First-principles data

1. Al at the Σ7 (321)[-111] symmetric tilt grain boundary in fcc Rh, one solute atom per 0.81 nm²: PBEsol (remark: the same calculation in r2SCAN missed its lab check) lowest segregation energy, referenced to a substitutional site in bulk Rh (negative values favour segregation) -0.19 eV